GeSi3 (P2/m), +2.4% biaxial strain in the (001) plane
functional: GFN1-xTB (tight binding)
lowest ω_opt(Γ) (< 0 if imaginary): 71.50 1/cm

InGaAsSb (Pmm2, no. 25), +1.5% biaxial strain in the (001) plane, other dimensions held
functional: DFT-PBEsol
lowest ω_opt(Γ) (< 0 if imaginary): 51.15 1/cm

CdZnS2 (P-4m2, no. 115)
functional: PBE+D4+SOC
lowest ω_opt(Γ) (< 0 if imaginary): 65.50 1/cm

ZnSnN2 (R-3m, no. 166)
functional: DFT-PBE
lowest ω_opt(Γ) (< 0 if imaginary): 46.99 1/cm

Hf2MoTiO8 (P-4m2)
functional: PET-OMat-S (machine-learned potential)
lowest ω_opt(Γ) (< 0 if imaginary): -174.0 1/cm

Ti2PdZn (P4/mmm, no. 123), -1% biaxial strain in the (001) plane
functional: PET-OMAD-S (machine-learned potential)
remark: doubtful: it relaxed to a cell whose proportions differ from the given one's by over 8%
lowest ω_opt(Γ) (< 0 if imaginary): 128.1 1/cm

Al4NP2Sb (P-4m2)
functional: PET-OMAD-S (machine-learned potential)
lowest ω_opt(Γ) (< 0 if imaginary): 67.20 1/cm

Ta7NbC8 (C2/m, no. 12)
functional: DFT-PBE
lowest ω_opt(Γ) (< 0 if imaginary): 83.55 1/cm

Cs2Cu2Br5I (Fmm2, no. 42)
functional: PET-OMat-S (machine-learned potential)
lowest ω_opt(Γ) (< 0 if imaginary): 19.50 1/cm

TaAsBr (P-6m2, no. 187)
functional: DFT (LDA)
lowest ω_opt(Γ) (< 0 if imaginary): 14.17 1/cm

In2Ga2SSe3 (P3m1, no. 156), +2% biaxial strain in the (0001) plane, other dimensions held
functional: PET-MAD-S 1.6+D3(BJ) (machine-learned potential)
lowest ω_opt(Γ) (< 0 if imaginary): 18.84 1/cm

InGa5P5Sb (P3m1)
functional: GFN1-xTB (tight binding)
lowest ω_opt(Γ) (< 0 if imaginary): 29.03 1/cm

RuNi2Ge6 (P-3m1, no. 164)
functional: PET-OMat-S (machine-learned potential)
lowest ω_opt(Γ) (< 0 if imaginary): 53.76 1/cm

Cs2SiF6 (Fm-3m, no. 225), on the lattice of Rb2SiF6
functional: DFT-PBE
remark: doubtful
lowest ω_opt(Γ) (< 0 if imaginary): 78.71 1/cm

Co3Cu3Sn2 (R3m, no. 160)
functional: MACE-MPA-0 (machine-learned potential)
lowest ω_opt(Γ) (< 0 if imaginary): 63.06 1/cm

wurtzite BP (P6_3mc, no. 186), -0.5% biaxial strain in the (0001) plane
functional: GFN1-xTB (tight binding)
lowest ω_opt(Γ) (< 0 if imaginary): 191.8 1/cm